With DD-r2SCANH, we obtain for AlAsGa4P4 (space group Imm2, No. 44) (+0.8% (010) biaxial strain) a computed smallest direct gap of 2.223 eV.

Calculations on Ir3Nd2Pt (space group R-3m, No. 166) with r2SCAN yield a magnetic moment per atom of 1.1 μB per atom.

With r2SCAN, we obtain for K2Li2SeTe (space group P4mm, No. 99) (uniaxial [110] strain of +1.2%) a wavenumber of the lowest-lying optical phonon at the Brillouin zone centre (negative if imaginary) of 79.66 1/cm, a mean electronic dielectric constant ε∞ of 3.921 and a mean long-wavelength refractive index of 1.980.

With HSE06, we obtain for AsBr2Ca3I (space group P4/mmm, No. 123) an E_f of -1.9 eV atom⁻¹.

With HSE06, we obtain for Mn3Pb (space group Fm-3m) (on the lattice of Mn3Ge) a computed band-gap energy of 0.0 eV.

With PBEsol, we obtain for AlCaCu2S4 (space group I-42m, No. 121) (remark: doubtful) a basal-plane ρe-ph at 300 K of 111.3 μΩ-cm, a c-axis electron-phonon resistivity at 300 K of 321.0 μΩ-cm, a λep of 0.604 and an electronic MFP λe (T = 300 K) of 2.694 nm.

With PBEsol, we obtain for AlAs3Ga2InSb (space group Amm2, No. 38) (+1.5% (001) biaxial strain) a wavenumber of the lowest-lying optical phonon at the Brillouin zone centre (negative if imaginary) of 27.85 1/cm.

With HSE06, we obtain for AlIr2Sn2 (space group P-3m1, No. 164) a wavenumber of the lowest-lying optical phonon at the Brillouin zone centre (negative if imaginary) of 87.55 1/cm.

With vdW-DF2, we obtain for As3GaIn4P2 (space group R3m, No. 160) an E_f of -0.2 eV atom⁻¹.

With HSE06, we obtain for GaHfZnZr (space group I-4m2, No. 119) a near-Fermi-level density of states (DOS, window half-width ≈ 0.2 eV) of 0.558 states/eV per atom and an average vF of 4.318 10⁵ m/s.

With MACE-MPA-0 (machine-learned potential), we obtain for GePd3Pt (space group Pm, No. 6) a highest Γ-point phonon frequency of the simulation cell of 246.2 1/cm and a ΔE_mix vs. Cmmm Pd4Ge and Cmmm Pt4Ge of -10.53 meV atom⁻¹.

With PBEsol, we obtain for MgZnCdS3 (space group P1) an E_f of -1.0 eV atom⁻¹.

Calculations on AgCo3Ni2 (space group P4/mmm, No. 123) with WC yield a near-Fermi-level density of states (DOS, window half-width ≈ 0.2 eV) of 1.244 states/eV per atom, a spin polarization around the Fermi energy of -76.62 % and a maximum local spin moment of 1.781 Bohr magnetons.

With HISS+SOC, we obtain for Li2Ga2Se3S (space group C2) a volume of 22 A^3/atom.

With r2SCAN, we obtain for C2SiTi (space group R3m, No. 160) (at 3 GPa) a cell length a of 3.167 angstrom, a length of lattice vector c of 15.95 angstrom, a density of 3.594 g/cm^3, an average nearest-neighbor distance of 1.921 angstrom, a smallest first-neighbour distance of silicon of 1.888 angstrom and a longest Si–neighbour distance in the first coordination sphere of 1.917 angstrom.

Calculations on AlOs6Si (space group P4/mmm, No. 123) with HSE06 yield a wavenumber of the lowest-lying optical phonon at the Brillouin zone centre (negative if imaginary) of -117.8 1/cm.